{"compound": "ordered Mg₀.₅Cd₀.₅S", "space_group": "#156", "system": "neutral native magnesium interstitial, simulation box of 32 atoms", "method": "DFT-HSE06", "maximum displacement of a host atom from its unrelaxed position [Å]": 1.814}
{"compound": "Cl₁₂NiSc₇", "space_group": "#148", "system": "neutral native scandium interstitial, simulation box of 40 atoms", "method": "DFT-r2SCAN", "maximum displacement of a host atom from its unrelaxed position [Å]": 0.209}
{"compound": "Hg₂O₄S", "space_group": "#13", "system": "neutral sulfur monovacancy, simulation box of 28 atoms", "method": "r2SCAN+D3(BJ)", "maximum displacement of a host atom from its unrelaxed position [Å]": 1.445}
{"compound": "Zr3N", "space_group": "R-3c", "system": "neutral B interstitial, 32-atom cell", "method": "DFT-r2SCAN", "maximum displacement of a host atom from its unrelaxed position [Å]": 0.065}
{"compound": "AuRh₂Sc₅", "space_group": "#69", "system": "neutral native gold interstitial, simulation box of 32 atoms", "method": "DFT-r2SCAN", "maximum displacement of a host atom from its unrelaxed position [Å]": 1.344}
{"compound": "CaCs₂H₄", "space_group": "#139", "system": "neutral native calcium interstitial, simulation box of 35 atoms", "method": "DFT-r2SCAN", "maximum displacement of a host atom from its unrelaxed position [Å]": 0.504}
{"compound": "Co₂Cu₃Zr₃", "space_group": "#157", "system": "neutral carbon interstitial, simulation box of 24 atoms", "method": "DFT-r2SCAN", "maximum displacement of a host atom from its unrelaxed position [Å]": 0.118}
{"compound": "Co₂Hf₂In₅Zr₂", "space_group": "#10", "system": "neutral zirconium monovacancy, simulation box of 33 atoms", "method": "DFT-r2SCAN", "maximum displacement of a host atom from its unrelaxed position [Å]": 0.202}
{"compound": "O₆PbSrTi₂", "space_group": "#2", "system": "neutral lithium interstitial, simulation box of 40 atoms", "method": "DFT-r2SCAN", "maximum displacement of a host atom from its unrelaxed position [Å]": 0.384}
{"compound": "MoCo8", "space_group": "I4/mmm", "system": "neutral N interstitial, 27-atom cell", "method": "DFT-r2SCAN", "maximum displacement of a host atom from its unrelaxed position [Å]": 0.172}
{"compound": "B₁₂BaY", "space_group": "#123", "system": "neutral native yttrium interstitial, simulation box of 28 atoms", "method": "DFT-r2SCAN", "maximum displacement of a host atom from its unrelaxed position [Å]": 1.131}
{"compound": "Ba₃BiO₉Rh₂", "space_group": "#164", "system": "neutral native bismuth interstitial, simulation box of 30 atoms", "method": "DFT-r2SCAN", "maximum displacement of a host atom from its unrelaxed position [Å]": 2.767}
{"compound": "Si₆VW₂", "space_group": "#21", "system": "neutral carbon interstitial, simulation box of 36 atoms", "method": "DFT-r2SCAN", "maximum displacement of a host atom from its unrelaxed position [Å]": 0.257}
{"compound": "Au₁₄InZn", "space_group": "#123", "system": "neutral native indium interstitial, simulation box of 32 atoms", "method": "DFT-r2SCAN", "maximum displacement of a host atom from its unrelaxed position [Å]": 1.884}
{"compound": "Ag₃K₃Sb₂", "space_group": "#166", "system": "neutral native potassium interstitial, simulation box of 32 atoms", "method": "DFT-r2SCAN", "maximum displacement of a host atom from its unrelaxed position [Å]": 1.490}
{"compound": "CSbTi₂", "space_group": "#166", "system": "neutral oxygen interstitial, simulation box of 28 atoms", "method": "DFT-r2SCAN", "maximum displacement of a host atom from its unrelaxed position [Å]": 0.620}